First-principles data

The H-Cl pair (H_i–Cl_C) in 4H-silicon carbide (on the hexagonal site of C, net spin 1 μB at charge +1 and 0 μB at charge 0, in a metastable form at charge +1) was studied in r²SCAN (remark: depends on the cell's size; such barriers missed their lab check, and real ones can be far lower), where its classical barrier for electron capture at charge state +1 (configuration-coordinate diagram) equals 0.06 eV, its Marcus electron-capture barrier, q = +1 equals 0.01 eV and its nonradiative hole capture barrier in the Marcus approximation, charge state 0 before capture equals 2.20 eV.

One impact of a neutral 50 eV Ar atom on monolayer graphene in vacuum (incident at 75° from the normal, on a line that passes 1.77 Å from C at the top and 1.39 Å from C at the top, slab at 0 K) was studied in r2SCAN molecular dynamics (remark: one trajectory, not a mean), where its final KE of the retained atoms (t = 177 fs) equals 2.54 eV, its end-of-run PE gain (after 177 fs) equals 1.44 eV and its final energy loss to the surrounding solid through damping after 177 fs equals 0.50 eV.

the gas-phase reaction Zr(NiPr2)(OMe)3 → Zr(NHiPr)(OMe)3 + propene was studied in PBE0-D3(BJ) (remark: not checked against measurements), where its single-step entropy of activation, ΔS‡, at 298 K and 1 bar equals -12 J/(mol K).

Within PBEsol on r2SCAN geometries, dissolved La in CuAl2 in I4/mcm (rich limits set by the pure elements or spontaneous vacancies, ignoring other compounds) (remark: the same calculation in r2SCAN missed its lab check; this route is in doubt) is found to have an equilibrium activation energy for diffusion by the Al vacancy mechanism, relative to its most stable site (Cu-rich limit) of 1.72 eV and an activation energy for Al-vacancy-mediated diffusion at equilibrium under Al-rich conditions, referenced to the most stable site of 1.98 eV.